Task: estimate the r2SCAN+rVV10 result for the ligand transfer O* + CF4 → O-CF3* + F*, which hands F to a top Zr atom (originally bonded to 6 O) on ZrO2(-111) (monoclinic phase, bare surface) (surface area of 1.33 nm² per cell).
Answer: F-Zr distance at the transition state (a bond that the reaction forms) 2.10 Å, C-O distance at the transition state (a bond that the reaction forms) 2.01 Å, C-F distance at the transition state (a bond that the reaction breaks) 1.87 Å and lower bound on the transition state's imaginary frequency 380 cm-1